HfO2 [Pca21], F on O's site next to Si on Hf's site, charge 0, spin 1/2, on the O site with 3 Hf at a mean 2.10 Å, about C1 symmetry, nucleus: Hf with 7 O at 2.02 to 2.26 Å, 3.39 Å from the atom with the most spin | r2SCAN on HSE06 geometries (remark: this charge is never the stable one; the electron may be partly the host's own; the isotropic part lacks core polarization) | isotropic hyperfine coupling constant of ¹⁷⁷Hf 15.2 MHz | ¹⁷⁷Hf anisotropic hyperfine parameter b (A∥ = a + 2b) 0.92 MHz